{"formula": "W2B", "sg": "I4/mcm, #140", "case": "P_B, 1 in 8", "xc": "DFT (r2SCAN)", "length of lattice vector a [Å]": 5.605, "unit-cell edge length c [Å]": 4.769, "mean dopant–neighbour distance over the 10 closest atoms [Å]": 2.453, "change in cell volume per atom [%]": 1.809}